Simulation summary

DFT (r2SCAN) run on a Si dangling bond (backed by two Si and one O) near the interface of HfSiO4 on Si(001), 0.7 Å into the Si from interface 1, the upper (001) face of Si against HfSiO4, total charge -1, reaction: Si-H + H in a bond of the channel → bare Si + H2 (remark: one path at one site in one model; the bonds that change differ from those named; the H2 is bound to the site; the reactants have a lower arrangement; the same calculation in HSE06 missed its lab check) finished: energy of the initial state relative to the neutral dangling bond alone, H2 in the gas and an electron at the conduction edge of Si = -0.34 eV